DFT results

Pt7Cu [Fm-3m], Hf replacing Pt (Hf(Pt)) (next to 12 Pt), site fraction 1/28; HSE06; DOS within ~0.4 eV of EF 0.671 states/eV per atom